First-principles data

reaction MoCp(CO)2(NO)* → Mo(cyclo[CCHCHCHCH])(CO)2(NO)* + H* on Mo(110) / harmonic transition-state theory on RPBE//rev-vdW-DF2 (remark: a ligand is bound by another atom than usual; it probably has a faster way to split) / log10 of the reverse reaction rate per site in s⁻¹ at unit coverages and 300 °C: -4.7
CHC* → CH* + C* on Al-terminated θ-CuAl2(001) / harmonic transition-state theory on rev-vdW-DF2 (remark: this method missed its lab check on barriers) / log10 of the reverse reaction rate per site in s⁻¹ at unit coverages and 300 °C: 0.1
step SiH4* + Cl* → SiH3* + HCl* on Rh(111) with a preadsorbed Cl coverage of 4.0 nm⁻², A = 1.01 nm² / harmonic transition-state theory on RPBE//rev-vdW-DF2 (remark: an adsorbed state may be short-lived; the saddle has no imaginary mode on a rigid slab; a lower path, on which other bonds change too, may exist; DFT didn't follow the whole path) / log10 of the reverse reaction rate per site in s⁻¹ at unit coverages and 300 °C: 5.7
TiCl4* + AlI2* -> AlClI2* + TiCl3* on γ-TiAl(110) with Al termination / harmonic transition-state theory on r2SCAN+rVV10//rev-vdW-DF2 (remark: the same calculation in rev-vdW-DF2 missed its lab check on barriers; the energy of spin polarization is rev-vdW-DF2's; the slab's lower magnetic state isn't used; further bonds break past the saddle) / log10 of the reverse reaction rate per site in s⁻¹ at unit coverages and 300 °C: 11.7
reaction SiBr3I* → SiBr3* + I* on Si-terminated ZrSi2(021) (axes c < a < b) / harmonic transition-state theory on RPBE//rev-vdW-DF2 (remark: the saddle is mainly another motion than the bond's breaking) / log10 of the reverse reaction rate per site in s⁻¹ at unit coverages and 300 °C: -0.5 / log10 of the fraction of gas-phase collisions with the surface that lead to reaction at 300 °C: -7.8
the reaction Ti(C6H6)2* → Ti(cyclo[CCHCHCHCHCH])(C6H6)* + H* on Si-terminated C54-TiSi2(111) / harmonic transition-state theory on RPBE//rev-vdW-DF2 / log10 of the reverse reaction rate per site in s⁻¹ at unit coverages and 300 °C: 4.8 / log10 of the fraction of gas-phase collisions with the surface that lead to reaction at 300 °C: -13.1
cleavage of hydrogen from surface-bound CHOH, with COH and H both staying adsorbed, on NbSi2(10-12) terminated by silicon / harmonic transition-state theory on rev-vdW-DF2 (remark: this method missed its lab check on barriers) / log10 of the reverse reaction rate per site in s⁻¹ at unit coverages and 300 °C: 7.2
the reaction SiH4* → SiH3* + H* on Ni/Si-terminated NiSi(111) precovered with 2.6 Si per nm², 1.16 nm² cell / harmonic transition-state theory on RPBE//rev-vdW-DF2 / log10 of the reverse reaction rate per site in s⁻¹ at unit coverages and 300 °C: 1.8 / log10 of the fraction of gas-phase collisions with the surface that lead to reaction at 300 °C: -8.0